First-principles data

## K1 O6 Os2 in Fd$\bar{3}$m
r²SCAN results
magnitude of the spin contribution to the osmium magnetic moment in the presence of SOC: 0.59 Bohr magnetons

## Ni5Rh2Pt2 in C2/m
r²SCAN results
magnitude of the spin contribution to the nickel magnetic moment in the presence of SOC: 0.96 Bohr magnetons
magnitude of the spin contribution to the rhodium magnetic moment in the presence of SOC: 0.88 Bohr magnetons
magnitude of the spin contribution to the platinum magnetic moment in the presence of SOC: 0.38 Bohr magnetons
net spin magnetisation including spin-orbit coupling: 6.92 μB per formula unit

## S1 Sb1 U1 in P4/nmm
r²SCAN results
magnitude of the spin contribution to the uranium magnetic moment in the presence of SOC: 2.38 Bohr magnetons
net spin magnetisation including spin-orbit coupling: 2.68 μB per formula unit

## Co7 Pt1 in Fm$\bar{3}$m
r²SCAN results
magnitude of the spin contribution to the cobalt magnetic moment in the presence of SOC: 2.01 Bohr magnetons
magnitude of the spin contribution to the platinum magnetic moment in the presence of SOC: 0.34 Bohr magnetons
net spin magnetisation including spin-orbit coupling: 13.60 μB per formula unit

## Ir4 Mn1 Ti3 in P4/mmm
r²SCAN results
magnitude of the spin contribution to the manganese magnetic moment in the presence of SOC: 3.96 Bohr magnetons
magnitude of the spin contribution to the iridium magnetic moment in the presence of SOC: 0.39 Bohr magnetons
net spin magnetisation including spin-orbit coupling: 5.80 μB per formula unit

## Fe2 Nb1 Pt8 in C2/m
r²SCAN results
magnitude of the spin contribution to the iron magnetic moment in the presence of SOC: 3.43 Bohr magnetons
net spin magnetisation including spin-orbit coupling: 8.02 μB per formula unit

## Ac1 Cu1 I1 O6 in C2
r²SCAN results
magnitude of the spin contribution to the copper magnetic moment in the presence of SOC: 0.69 Bohr magnetons
net spin magnetisation including spin-orbit coupling: 1.00 μB per formula unit

## Ce3 Ge1 S8 Tl3 in R$\bar{3}$m
r2SCAN+rVV10 results
magnitude of the spin contribution to the cerium magnetic moment in the presence of SOC: 0.38 Bohr magnetons
net spin magnetisation including spin-orbit coupling: 0.95 μB per formula unit